Computed values

Q: What does r2SCAN give for H interstitial near the o-HfO2(100)/a-SiO2 interface (site in a-SiO2 at 2.8 Å from interface no. 2, bound to 1 O in the +1 state and to 1 Hf plus 1 Si in the -1 state) (remark: one site in one model; shallow levels aren't counted; its depth differs with its charge)?
A: The stable charge state (EF at VBM of orthorhombic HfO2) is 1 e and the most stable charge state for EF at the conduction band minimum of orthorhombic HfO2 is -1 e.

Task: estimate the HISS result for H interstitial near the o-HfO2(100)/a-Al2O3 interface (within amorphous Al2O3, 3.6 Å off interface 1, attached to 1 O in charge state q = +1, to 2 Al in charge state q = -1) (remark: one site in one model; shallow levels aren't counted; includes a wider rearrangement of the stack).
Answer: stable charge state (EF at VBM of orthorhombic HfO2) 1 e and most stable charge state for EF at the conduction band minimum of orthorhombic HfO2 -1 e